Computed values

Formula	Case	Method	Remark	Increase in Gibbs energy at 25 °C across the pair of points setting the barrier in ωB97M-V [kJ/mol]
Si-O bond-breaking reaction of water with the borosilicate glass model SiF<sub>3</sub>-OB(OH)<sub>2</sub> in aqueous solution	3 further explicit waters, in pure water, associative path	B3LYP-D4/C-PCM	this method missed its lab check	23.4
the aqueous cleavage of the Si-O bond of Si(OSiH3)3-OH (a cluster model of SiO2) by F⁻ with NH4⁺	3 further explicit waters, etchant at 1 mol/L, its parts already together, associative path	B3LYP-D4/C-PCM	this method missed its lab check	79.2
splitting of Zr(OH)<sub>3</sub>-OZr(OH)<sub>3</sub> (model cluster for ZrO<sub>2</sub>) at its Zr–O bond by aqueous HF with two etchant molecules taking part	3 further explicit waters, etchant at 1 mol/L, its parts already together, a path on which the metal first binds the new group	B3LYP-D4/C-PCM	this method missed its lab check; the metal has fewer neighbors than in many solids, so may react far more easily than its film; the metal may hold too few waters; ωB97M-V's barriers on metals are below measured ones; forms with a further bridge, which can be much lower, were left out	53.3
wet-etch reaction in which liquid water breaks the Si-Si bond of silicon modeled as a SiH<sub>2</sub>(OH)-Si(SiH<sub>3</sub>)<sub>3</sub> cluster	3 further explicit waters, in pure water, direct path with no adduct	B3LYP-D4/C-PCM	this method missed its lab check	93.9
F⁻-induced In–O bond scission in the In<sub>2</sub>O<sub>3</sub> model cluster In(OH)<sub>2</sub>(H<sub>2</sub>O)-OIn(OH)<sub>2</sub>(H<sub>2</sub>O) in water	3 further explicit waters, etchant at 1 mol/L, a path on which the metal first binds the new group	B3LYP-D4/C-PCM	this method missed its lab check; the metal has fewer neighbors than in many solids, so may react far more easily than its film; the metal may hold too few waters; ωB97M-V's barriers on metals are below measured ones; forms with a further bridge, which can be much lower, were left out	35.0
Si-Si bond-breaking attack of H<sub>2</sub>F<sub>3</sub>⁻(aq) on the Si(SiH<sub>3</sub>)<sub>2</sub>(OH)-SiH<sub>3</sub> cluster model of silicon	3 further explicit waters, etchant at 1 mol/L, associative path	B3LYP-D4/C-PCM	this method missed its lab check	101.8
aqueous F⁻ attack on cluster-modeled low-k organosilicate (Si(OSiH<sub>3</sub>)<sub>2</sub>(OH)-CH<sub>3</sub>) with Si-C bond rupture	3 further explicit waters, etchant at 1 mol/L, associative path	B3LYP-D4/C-PCM	this method missed its lab check	196.5
the aqueous cleavage of the Si-O bond of Si(OH)3-OSiH3 (a cluster model of SiO2) by acid hydrolysis with H3O⁺	2 further explicit waters, etchant at 1 mol/L, associative path	B3LYP-D4/C-PCM	this method missed its lab check; probably too high, as the hydronium must stay beside the bond	91.2
the aqueous cleavage of the Al-Sb bond of Al(OH)2(H2O)-SbH2 (a cluster model of AlSb) by OH⁻	3 further explicit waters, etchant at 1 mol/L, hydrolysis	B3LYP-D4/C-PCM	this method missed its lab check; the metal has fewer neighbors than in many solids, so may react far more easily than its film; the metal may hold too few waters; ωB97M-V's barriers on metals are below measured ones	3.1
Mo-O bond breaking by acid hydrolysis (H<sub>3</sub>O⁺, aqueous) in the MoO<sub>2</sub>(OH)-OMoO<sub>2</sub>OH cluster model of MoO<sub>3</sub>	3 further explicit waters, etchant at 1 mol/L, hydrolysis	B3LYP-D4/C-PCM	this method missed its lab check; rough, as its top isn't a saddle; probably too high, as the hydronium must stay beside the bond; the metal has fewer neighbors than in many solids, so may react far more easily than its film; the metal may hold too few waters; ωB97M-V's barriers on metals are below measured ones; forms with a further bridge, which can be much lower, were left out	34.0
the aqueous cleavage of the Si-O bond of Si(OSiH3)3-OH (a cluster model of SiO2) by HF with acetic acid	3 further explicit waters, etchant at 1 mol/L, its parts already together, associative path	B3LYP-D4/C-PCM	this method missed its lab check	58.1
oxidation of the Si–Si bond in the silicon cluster model SiF<sub>3</sub>-Si(SiH<sub>3</sub>)<sub>3</sub> by HO<sub>2</sub>⁻ in aqueous solution	3 further explicit waters, etchant at 1 mol/L, multistep oxidation	B3LYP-D4/C-PCM	this method missed its lab check	20.5
the aqueous cleavage of the Si-Sn bond of SiH2(OH)-SnH3 (a cluster model of SiGeSn) by HF2⁻	3 further explicit waters, etchant at 1 mol/L, direct path with no adduct	B3LYP-D4/C-PCM	this method missed its lab check	61.7
aqueous Si-N bond scission in Si(NHSiH<sub>3</sub>)<sub>3</sub>-NH<sub>2</sub> (a cluster representing silicon nitride) by HF in the presence of H<sub>3</sub>O⁺	3 further explicit waters, etchant at 1 mol/L, its parts already together, associative path	B3LYP-D4/C-PCM	this method missed its lab check; ωB97M-V's Si-N barriers are far below those from measured etch rates	32.0
cleavage of the Ge–H bond in the SiGe cluster model GeH<sub>2</sub>(SiH<sub>3</sub>)-H by aqueous F⁻	3 further explicit waters, etchant at 1 mol/L, direct path with no adduct	B3LYP-D4/C-PCM	this method missed its lab check; ωB97M-V's barriers for Ge and SiGe are far above those from measured etch rates	180.2
Si(OSiH<sub>3</sub>)(SiH<sub>3</sub>)<sub>2</sub>-H + HF(aq) (Si–H cleavage, Si native oxide cluster model)	3 further explicit waters, etchant at 1 mol/L, associative path	B3LYP-D4/C-PCM	this method missed its lab check	86.1